Simulation summary

Tris(acetylacetonato)iridium adsorbed on a full inhibitor layer of (dimethylamino)trimethylsilane (bound by SiMe3(NMe2) + H* → SiC3H9* + C2H7N; 2.8 per nm²) on amorphous SiO2 with 4.1 OH per nm² (1.45 nm² cell) was studied in transition-state theory on ωB97M-V//r²SCAN+rVV10 (remark: not checked against measurements; crowded by its periodic images; one patch of a glass that a learned potential made; the slab has a lower form; with estimated vibrations), where its Arrhenius activation energy of molecular desorption at 250 °C equals 0.89 eV, its log10[k_des,mol (s⁻¹)] at 150 °C equals 8.2, its log10[k_des,mol (s⁻¹)] at 250 °C equals 10.3 and its log10[k_des,mol (s⁻¹)] at 350 °C equals 11.7.

An N atom (in a molecule with no bond to the surface; bonded to H and 2 Si; accepting an H bond from O, donating an H bond to O) of intact adsorbed SiMe3(NHSiMe3) on InGaZnO4 (amorphous, 6.9 surface OH per nm²) (coverage 0.86 × 10¹⁴ cm⁻²) was studied in r²SCAN on r²SCAN+rVV10 geometries (remark: one small patch, and a learned potential made the glass; the surface is metastable, as it has a lower form), where its Q_Bader of N (ground state) equals -1.97 e, its Bader charge on core-ionised N, counting the hole's positive charge equals -1.56 e and its extra electrons in the adsorbate's Bader volumes with the core hole relative to the ground state (overestimate of charge transfer) equals 0.14.